First-principles data

[PBE0-D3(BJ)//ωB97X-D3(BJ)] gas-phase ion-pair formation e⁻ + ZrCpF → ZrF⁺ + Cp⁻ + e⁻ (remark: not checked against measurements): thermochemical threshold energy at 0 K = 9.69 eV
[ωB97M-V//ωB97X-D3(BJ)] F⁻ + SiBrI2⁺ ion-pair channel of gas-phase SiFBrI2 under electron impact (remark: not checked against measurements): thermochemical threshold energy at 0 K = 10.24 eV
[PBE0-D3(BJ)//ωB97X-D3(BJ)] gas-phase ion-pair formation e⁻ + Sb(NMe2) → Sb⁻ + NMe2⁺ + e⁻ (remark: not checked against measurements; a ground state's spin is unsure; the ion is taken intact, though it has a lower isomer): thermochemical threshold energy at 0 K = 9.49 eV
[r2SCAN-D4//ωB97X-D3(BJ)] gas-phase dissociative electron attachment e⁻ + ZrCl4(SMe2) → ZrCl3(SMe2) + Cl⁻ (remark: not checked against measurements): thermochemical threshold energy at 0 K = 1.18 eV
[PBE0-D3(BJ)//ωB97X-D3(BJ)] gas-phase dissociative ionization e⁻ + ZnCl(hmds) → ZnCl + hmds⁺ (rearranged) + 2 e⁻, hmds: bis(trimethylsilyl)amido (remark: not checked against measurements): thermochemical threshold energy at 0 K = 9.41 eV
[PBE0-D3(BJ)//ωB97X-D3(BJ)] the gas-phase dissociative ionization e⁻ + GaMe(OH) → GaMe + OH⁺ + 2 e⁻ (remark: not checked against measurements): thermochemical threshold energy at 0 K = 15.84 eV
[CCSD(T)//ωB97X-D3(BJ)] gas-phase dissociative ionization e⁻ + HfCpMe2 → HfCpMe⁺ + CH3 + 2 e⁻ (remark: not checked against measurements): thermochemical threshold energy at 0 K = 9.18 eV
[CCSD(T)//ωB97X-D3(BJ)] Cl⁻ + GeClBr2⁺ ion-pair channel of gas-phase GeCl2Br2 under electron impact (remark: not checked against measurements): thermochemical threshold energy at 0 K = 8.38 eV
[B2GP-PLYP-D3(BJ)//ωB97X-D3(BJ)] the gas-phase ion-pair formation e⁻ + FeI2(CO)2 → FeI(CO)2⁺ + I⁻ + e⁻ (remark: not checked against measurements; a ground state's spin is unsure): thermochemical threshold energy at 0 K = 6.90 eV
[ωB97M-V//ωB97X-D3(BJ)] gas-phase dissociative ionization e⁻ + AlMe(OH) → AlMe⁺ + OH + 2 e⁻ (remark: not checked against measurements): thermochemical threshold energy at 0 K = 11.56 eV
[PBE0-D3(BJ)//ωB97X-D3(BJ)] gas-phase ion-pair formation e⁻ + MoCl(NCMe)2 → MoCl(NCMe)⁻ + MeCN⁺ + e⁻, NCMe: acetonitrile (remark: not checked against measurements): thermochemical threshold energy at 0 K = 11.30 eV
[r2SCAN-D4//ωB97X-D3(BJ)] gas-phase dissociative electron attachment e⁻ + Ni(EtCp) → Ni + EtCp⁻ (remark: not checked against measurements; an electronic state is unsure): thermochemical threshold energy at 0 K = 1.07 eV
[CCSD(T)//ωB97X-D3(BJ)] NiCl⁺ formation from gas-phase NiFCl (e⁻ + NiFCl → NiCl⁺ + F + 2e⁻) (remark: not checked against measurements): thermochemical threshold energy at 0 K = 14.05 eV
[ωB97M-V//ωB97X-D3(BJ)] gas-phase dissociative ionization e⁻ + In(tBu)2 → In(tBu)⁺ + tBu + 2 e⁻ (remark: not checked against measurements): thermochemical threshold energy at 0 K = 7.14 eV
[B2GP-PLYP-D3(BJ)//ωB97X-D3(BJ)] gas-phase dissociative electron attachment e⁻ + Re(O)Me → ReO⁻ + CH3 (remark: not checked against measurements): thermochemical threshold energy at 0 K = 1.89 eV
[PBE0-D3(BJ)//ωB97X-D3(BJ)] EI fragmentation MoBr(CO)3 + e⁻ → [CO]⁺ + MoBr(CO)2 + 2e⁻ (gas phase) (remark: not checked against measurements; a ground state's spin is unsure): thermochemical threshold energy at 0 K = 15.98 eV
[ωB97M-V//ωB97X-D3(BJ)] gas-phase dissociative electron attachment e⁻ + Ru(allyl)(CO)3 → Ru(CO)3⁻ + allyl (remark: not checked against measurements; far from the other functionals): thermochemical threshold energy at 0 K = 1.11 eV
[CCSD(T)//ωB97X-D3(BJ)] the gas-phase dissociative ionization e⁻ + TeF5 → TeF4⁺ + F + 2 e⁻ (remark: not checked against measurements): thermochemical threshold energy at 0 K = 13.94 eV
[PBE0-D3(BJ)//ωB97X-D3(BJ)] the gas-phase dissociative electron attachment e⁻ + ZrMeCl3 → ZrCl3⁻ + CH3 (remark: not checked against measurements; a ground state's spin is unsure): thermochemical threshold energy at 0 K = 1.66 eV
[PBE0-D3(BJ)//ωB97X-D3(BJ)] EI fragmentation GaCl2(OH2) + e⁻ → [H2O]⁺ + GaCl2 + 2e⁻ (gas phase) (remark: not checked against measurements): thermochemical threshold energy at 0 K = 12.98 eV
[B2GP-PLYP-D3(BJ)//ωB97X-D3(BJ)] AlCl2⁻ formation through loss of neutral OCH2CF3 in DEA to gaseous AlCl2(OCH2CF3) (remark: not checked against measurements): thermochemical threshold energy at 0 K = 2.80 eV
[r2SCAN-D4//ωB97X-D3(BJ)] polar dissociation of an isolated NbO2(OH) molecule to NbO2⁺ and OH⁻ by electron impact (remark: not checked against measurements): thermochemical threshold energy at 0 K = 11.12 eV
[CCSD(T)//ωB97X-D3(BJ)] the gas-phase dissociative electron attachment e⁻ + TiBr2 → TiBr⁻ + Br (remark: not checked against measurements): thermochemical threshold energy at 0 K = 3.14 eV
[B2GP-PLYP-D3(BJ)//ωB97X-D3(BJ)] gas-phase ion-pair formation e⁻ + ZrCpH3 → ZrCpH2⁺ + H⁻ + e⁻ (remark: not checked against measurements): thermochemical threshold energy at 0 K = 8.80 eV
[CCSD(T)//ωB97X-D3(BJ)] dissociative electron capture by gaseous NbO2F to give NbOF + O⁻ (remark: not checked against measurements; some of this molecule's thresholds have a large triples correction): thermochemical threshold energy at 0 K = 5.52 eV
[r2SCAN-D4//ωB97X-D3(BJ)] the gas-phase dissociative ionization e⁻ + GeMe3(tBu) → GeMe3 + tBu⁺ + 2 e⁻ (remark: not checked against measurements): thermochemical threshold energy at 0 K = 9.51 eV
[ωB97M-V//ωB97X-D3(BJ)] the gas-phase dissociative electron attachment e⁻ + SiMe2(tBu) → SiMe(tBu) + CH3⁻ (remark: not checked against measurements): thermochemical threshold energy at 0 K = 2.58 eV
[B2GP-PLYP-D3(BJ)//ωB97X-D3(BJ)] the gas-phase dissociative ionization e⁻ + RhH(CO) → Rh(CO)⁺ + H + 2 e⁻ (remark: not checked against measurements): thermochemical threshold energy at 0 K = 10.70 eV
[r2SCAN-D4//ωB97X-D3(BJ)] gas-phase dissociative electron attachment e⁻ + SiPh(OMe) → Si(OMe) + Ph⁻ (remark: not checked against measurements): thermochemical threshold energy at 0 K = 2.58 eV
[PBE0-D3(BJ)//ωB97X-D3(BJ)] gas-phase dipolar dissociation e⁻ + Fe(CO)2 → Fe(CO)⁻ + CO⁺ + e⁻ (remark: not checked against measurements): thermochemical threshold energy at 0 K = 14.58 eV
[ωB97M-V//ωB97X-D3(BJ)] dissociative electron capture by gaseous P(O)H to give PO + H⁻ (remark: not checked against measurements): thermochemical threshold energy at 0 K = 2.05 eV
[ωB97M-V//ωB97X-D3(BJ)] gas-phase dissociative attachment (e + In(SH)2 → SH⁻ + In(SH)) (remark: not checked against measurements): thermochemical threshold energy at 0 K = -0.86 eV